Computed values

RPBE//r²SCAN+rVV10 run on rearranged form of bare C54-TiSi₂(001), after adsorbing 5.1 Br per nm², reaction Br(g) → Br(surface), cell area 1.57 nm² (remark: not checked against measurements; a rebuilt layer, which a real surface needn't reach) finished: mean reaction energy (from zero up to this coverage) = -3.08 eV
r²SCAN+rVV10 run on N-adsorbed Nb(110) (θ = 9.8 N/nm², initially adsorbate-free surface), reaction N(g) → N(surface), cell area 0.92 nm² (remark: this method missed its lab check; a rebuilt layer, which a real surface needn't reach) finished: mean reaction energy (from zero up to this coverage) = -7.70 eV
r²SCAN+rVV10 run on S-adsorbed Ag(111) (θ = 10.4 S/nm², initially adsorbate-free surface), reaction H2S(g) → S(surface) + H2(g), cell area 0.86 nm² (remark: this method missed its lab check; a rebuilt layer, which a real surface needn't reach) finished: mean reaction energy (from zero up to this coverage) = -0.41 eV
r²SCAN+rVV10 run on initially bare amorphous Al2O3, after replacing 2.7 O per nm² by 2 Br each, reaction O(surface) + 2 HBr(g) → 2 Br(surface) + H2O(g), 1.11 nm² cell (remark: not checked against measurements; a rebuilt layer, which a real surface needn't reach; one patch of a glass that a learned potential made) finished: mean reaction energy (from zero up to this coverage) = -1.45 eV, mean reaction energy (from 0.9 per nm² up to this coverage) = -1.09 eV